{"formula": "amorphous In-Ga-Zn-O (In:Ga:Zn = 1:1:2)", "case": "O atom (bonded to 1 In and 2 Ga; 2.63 Å from the defect) at an O vacancy holding one H (charge -1; as H on metal; the missing O was bonded to 1 Ga and 2 Zn; nearest metals Zn at 1.6 Å, Zn at 1.9 Å, Ga at 2.0 Å, Zn at 2.9 Å and Ga at 3.3 Å)", "xc": "r2SCAN meta-GGA", "remark": "not checked against measurements; a learned potential made the glass; it may ionize in a larger cell; metals trap two of the electrons, and in HSE06 such forms are almost never as stable as charge +1; without the cell's charged background, about 0.2 eV higher per unit of positive charge; with the core hole its sign may differ", "initial-state ΔBE(O 1s) vs. the O mean in the defect-free film [eV]": -0.11, "initial-state contribution to the O 1s binding energy shift, referenced to the same atom with no defect present [eV]": 0.14}